{"formula": "wurtzite GaN", "case": "F_N-S_N pair, ground-state configuration in each charge state", "xc": "DD-r2SCAN", "remark": "not checked against measurements", "ΔV_rel (q = +1, EF = EV) [Å^3]": 18.1, "relaxation volume for q = +1, EF at the CBM [Å^3]": 24.1, "dE_f/dε_∥ ((001) biaxial strain, tension positive, charge state +1, EF = E_VBM) [meV/%]": -329, "lowest slope of formation energy vs. tensile strain among defect orientations, uniaxial stress along [100], charge +1, Fermi level at the valence band maximum [meV/%]": -182, "strain coefficient of the formation energy (tension positive) for uniaxial loading along [100] with free lateral relaxation, most positive over orientations, charge +1, Fermi level at EV [meV/%]": -15}
{"formula": "O at an interstitial site near the interface between the MoS₂ monolayer and its amorphous HfO₂ overlayer", "case": "0.0 Å into the monolayer MoS2 from interface 2, bonded to 1 Hf + 1 S at charge 0, bonded to 1 Hf + 1 S at charge -2", "xc": "HISS", "remark": "one site in one model; a metastable level in HSE06; includes a wider rearrangement of the stack; not converged with the cell's size; the same calculation in HSE06 missed its lab check", "trap level Et(0/-1) measured from EV of the MoS₂ monolayer [eV]": 2.10, "trap level Et(-1/-2) measured from EV of the MoS₂ monolayer [eV]": 2.00}
{"formula": "amorphous SiO2 with 4.1 OH per nm²", "case": "band of the Si-O stretch of O bonded to Hf and Si (mixed with the Si-O stretch of OH bonded to Si; the lower in wavenumber of 2 such; 4 modes per cell) at the reacting site after the step O-H* + (O)2Hf(C5H5)(NMe2)* → (O)3Hf(C5H5)* + HNMe2 (earlier: HfCp(NMe2)3 binds at O-H and loses NMe2 as HNMe2, then the grafted group loses NMe2 as HNMe2 to another O-H), 1.5 nm² cell", "xc": "rev-vdW-DF2", "remark": "not checked against measurements; one small patch, and a learned potential made the glass; the product may have lower forms", "IR intensity per cell with the field normal to the surface [km/mol]": 94}
{"formula": "HCl-induced Ti–N bond rupture in the oxidized titanium nitride surface model Ti(OH)₃-NH₂ under aqueous conditions", "case": "pathway with the new ligand coordinating to the metal first, 3 additional explicit waters, preformed etchant complex at 1 mol/L", "xc": "ωB97M-V/SMD//B3LYP-D4", "remark": "this method missed its lab check; the metal has fewer neighbors than in many solids, so may react far more easily than its film; the metal may hold too few waters; ωB97M-V's barriers on metals are below measured ones", "Gibbs free energy barrier at 25 °C (largest rise from the reactants or any preceding minimum) [kJ/mol]": 43.7, "log10(k_Eyring/s⁻¹) per bond at 25 °C with 1 mol/L pre-associated etchant": 5.1}
{"formula": "Cr on Mo's site in free-standing monolayer MoSSe (Janus 2H)", "xc": "r2SCAN+rVV10 + SOC", "remark": "such values missed their lab check", "(+/0) defect level above the top of the valence band [eV]": -0.29, "donor ionization energy (+/0) [eV]": 1.89, "(+1/0) charge transition level relative to the vacuum level [eV]": -6.11, "acceptor ionization energy (0/-) [eV]": 1.47, "(0/-) defect level below the bottom of the conduction band [eV]": 0.13, "(0/-1) charge transition level relative to the vacuum level [eV]": -4.35}
{"formula": "rock-salt PbSe", "case": "Cl_Se center, using elemental reference phases for the atomic chemical potentials", "xc": "HSE06 hybrid DFT", "remark": "not checked against measurements", "defect formation energy with EF halfway between the VBM and CBM [eV]": -0.72, "most stable charge state with the Fermi level at midgap [e]": 1, "defect formation energy at the valence band maximum (q = +1) [eV]": -1.08}
{"formula": "TiSi", "sg": "Pnma", "case": "cleavage on the (100) plane, FeB-type structure, axes b < c < a, cut between atomic planes 0.96 Å apart, with Ti outermost on both sides", "xc": "r2SCAN meta-GGA", "remark": "r2SCAN probably overstates the clean faces' magnetism", "traction at a rigid opening displacement of 0.15 Å [GPa]": 15.6, "traction at a rigid opening displacement of 0.3 Å [GPa]": 24.7, "traction at a rigid opening displacement of 0.45 Å [GPa]": 29.4, "traction at a rigid opening displacement of 0.6 Å [GPa]": 31.1, "traction at a rigid opening displacement of 0.66 Å [GPa]": 31.2, "traction at a rigid opening displacement of 0.8 Å [GPa]": 30.6}
{"formula": "the reaction cyclo[CH(SiI2)CHCHCHCH]* → (Cp)* + SiI2* on Sc/Si-terminated ScSi(010) (axes c < a < b)", "xc": "r2SCAN+rVV10//rev-vdW-DF2", "remark": "the same calculation in rev-vdW-DF2 missed its lab check; a reactant or product has no intact minimum; further bonds break past the saddle", "energy barrier for the surface reaction from the adsorbed initial state [eV]": 0.48}